Simulation summary

r²SCAN run on TaNb3C4 in R-3m, on the lattice of TaNb3N4 finished: density of states within about 0.2 eV of the Fermi energy = 0.333 states/eV per atom
MACE-MPA-0 (machine-learned potential) run on sodium copper palladium fluoride (Na4CuPdF8) in P-1, triclinic, -0.8% biaxial strain in the (100) plane finished: strain energy = 0.308 meV per atom, mean in-plane normal stress in the tension-positive convention = -0.440 GPa